DFT results

We ran GGA-PBEsol on tungsten atoms randomly occupying copper lattice sites in copper (Fm-3m) (12.0 defects per 100 lattice sites) and found that its typical nearest-neighbor distance d(W–W) is 2.51 Å, its typical d<sub>NN</sub>(W→Cu) is 2.56 Å and its typical nearest-neighbor distance d(Cu–Cu) is 2.50 Å.